First-principles data

- orthorhombic ordered W$_{0.5}$Mo$_{0.5}$Se$_2$ (Pmma): PBE+D3(BJ) formation energy -0.62 eV per atom
- orthorhombic ordered Sn$_{0.25}$Ge$_{0.25}$Si$_{0.5}$O$_2$ (Immm): DFT-PBE formation energy -1.89 eV per atom
- rhombohedral VZrC$_2$ (R$\bar{3}$m): MACE-MPA-0 (machine-learned potential) formation energy -0.58 eV per atom
- orthorhombic SnTiSrBaO$_6$ (Pmmm): DFT-r2SCAN (remark: doubtful: it includes the strain energy of another functional's geometry) formation energy -2.97 eV per atom
- trigonal GaIn$_2$Sb$_3$ (P3m1): AM05 formation energy -0.11 eV per atom
- rhombohedral CoO$_8$I$_2$ (R$\bar{3}$), 2D form, 1 layer: rev-vdW-DF2 formation energy -0.32 eV per atom
- tetragonal ordered PbMo$_{0.5}$W$_{0.5}$O$_4$ (I$\bar{4}$): DFT (LDA) (remark: doubtful: it includes the strain energy of another functional's geometry) formation energy -2.15 eV per atom
- orthorhombic PtIrSi$_2$ (Pmn2$_1$): DFT-PBEsol formation energy -0.79 eV per atom
- monoclinic ordered GeS$_{0.75}$Se$_{1.25}$ (C2): DFT (LDA) (remark: doubtful: it includes the strain energy of another functional's geometry) formation energy -0.24 eV per atom
- brucite MgH$_2$O$_2$, 2D form, 1 layer: MACE-MPA-0+D3(BJ) (machine-learned potential) formation energy -1.90 eV per atom
- SnSb2Se2Te2 (R3m), sheet, 1 layer: rev-vdW-DF2 formation energy -0.20 eV per atom
- orthorhombic ordered K$_{0.6}$Na$_{0.4}$Cl (Immm): MACE-MPA-0+D3(BJ) (machine-learned potential) formation energy -2.10 eV per atom
- hexagonal Hg$_3$Ca$_3$AsP$_2$ (P$\bar{6}$2m): DFT-PBE formation energy -0.57 eV per atom
- orthorhombic NiCoSi$_2$ (Pmc2$_1$): DFT-PBE (remark: doubtful: it includes the strain energy of another functional's geometry) formation energy -0.50 eV per atom
- cubic Cs₂IrCl₆ (Fm-3m): DFT-PBE (remark: doubtful: it includes the strain energy of another functional's geometry) formation energy -1.39 eV per atom
- rhombohedral AgCo (R$\bar{3}$m): DFT-r2SCAN (remark: doubtful: it includes the strain energy of another functional's geometry) formation energy 0.41 eV per atom
- Si5Ge2Sn3 (Cm): DFT-PBEsol formation energy 0.10 eV per atom
- orthorhombic ordered AlP$_{0.25}$As$_{0.5}$Sb$_{0.25}$ (Cmmm): DFT-PBE (remark: doubtful: it includes the strain energy of another functional's geometry) formation energy -0.17 eV per atom
- orthorhombic NbCuCs$_2$Se$_4$ (Fddd): MACE-MPA-0 (machine-learned potential) formation energy -1.02 eV per atom
- delta-gallium selenide: DFT (LDA) (remark: doubtful: it includes the strain energy of another functional's geometry) formation energy -0.53 eV per atom; vs expt.: GaSe (phase not stated): formation enthalpy -158.99 kJ/mol (298 K)
- trigonal HfSTe (P3m1), 2D form, 1 layer: optB86b-vdW (remark: doubtful: it includes the strain energy of another functional's geometry) formation energy -1.18 eV per atom
- Mg3Zn3Te2Se4 (Cm): PET-OMat-S+D3(BJ) (machine-learned potential) formation energy -0.80 eV per atom
- tetragonal Ti$_2$ZrN$_3$ (I4/mmm): DFT-PBEsol formation energy -1.86 eV per atom
- monoclinic BiSbSeTe$_2$ (C2/m), 2D form, 1 layer: PBE+D3(BJ) formation energy -0.16 eV per atom
- orthorhombic Ni$_3$Sb: vdW-DF2 (remark: doubtful: it includes the strain energy of another functional's geometry) formation energy 0.19 eV per atom; vs expt.: formation enthalpy -75.3 kJ/mol (δ)
- orthorhombic Al$_2$TaTi (Pmmm): DFT-PBE (remark: doubtful: it includes the strain energy of another functional's geometry) formation energy -0.32 eV per atom
- monoclinic TaMoGe₂Si₂ (#12): SevenNet-l3i5 (machine-learned potential) formation energy -0.28 eV per atom
- monoclinic TiZrLaNaO$_6$ (P2/m): DFT-r2SCAN formation energy -3.35 eV per atom
- orthorhombic NiCoB (Fmmm): DFT-PBEsol formation energy -0.32 eV per atom
- monoclinic GeSiN$_2$O (Cm): DFT-r2SCAN (remark: doubtful: it includes the strain energy of another functional's geometry) formation energy -1.26 eV per atom
- monoclinic Sn$_2$HfS$_4$Se$_2$ (Cm): PBE+D3(BJ) formation energy -0.82 eV per atom
- orthorhombic Sn$_8$ZnNi (C222): r2SCAN+rVV10 (remark: doubtful: it includes the strain energy of another functional's geometry) formation energy 0.06 eV per atom